Computed values

[PBEsol] tetragonal NaGaSiO₄ (space group I-4): me* = 0.45 m₀